Formula; Symmetry; System; Functional; Remark; Net moment [μB per atom]
MnTe (manganese telluride); F-43m, No. 216; -0.75% biaxial strain in the (111) plane; r²SCAN; -; 2.5
Fe-Al compound FeAl; Pm-3m, No. 221; -0.8% biaxial strain in the (111) plane; r2SCAN+SOC; -; 0.4
Ce-Ga compound CeGa; Cmcm, No. 63; -2% biaxial strain in the (001) plane; rMS-RPBEl; -; 0.5
Fe-Pd compound Fe2Pd5; C2/c, No. 15; -2.4% uniaxial strain along [010]; r²SCAN; -; 1.2
Sc3FeN (scandium iron nitride); Pm-3m, No. 221; -; MS2; -; 0.2
K2Fe2Si2O7; P-31m; -; PBE+U; -; 0.6
Pd3Mn7; C2/m; -; GGA-PBEsol; doubtful; 0.5
Mn3Cr5Fe3Si5 (manganese chromium iron silicide); R3m, No. 160; -3% biaxial strain in the (0001) plane; GGA-PBEsol; doubtful; 0.1
Co4Fe8Ge3Si; P-43m, No. 215; -; GGA-PBEsol; -; 1.2
MnRuNi2Al4; P4/mmm; -; GGA-PBEsol; -; 0.3
V2Pt6B (vanadium platinum boride); Fm-3m, No. 225; -; GAM; -; 0.6
Fe-Ni compound Fe2Ni; P-3m1, No. 164; -; HSE; -; 2.4
AsNpTe; P4/nmm, No. 129; +3% uniaxial strain along [001], other dimensions held; BEEF-vdW; -; 1.2
U-Al compound UAl3; Pm-3m, No. 221; +2.25% uniaxial strain along [001], other dimensions held; HSE; not the ground state; 0.7
AmClO; P4/nmm, No. 129; +0.75% uniaxial strain along [110]; PBEsol+SOC; -; 1.9
Fe-Ni-Pd compound Fe2NiPd; P4/mmm, No. 123; -; GGA-PBEsol; -; 1.6